- TlAgPSe3 (space group No. 14): r2SCAN+rVV10 E_form -0.29 eV/atom
- Cs3Mn2I8 (space group No. 166): r2SCAN+U+rVV10 E_form -1.18 eV/atom
- Mn3Rh (space group No. 139): DFT (r2SCAN) E_form -0.32 eV/atom
- V4WRu (space group No. 65): DFT (r2SCAN) E_form -0.25 eV/atom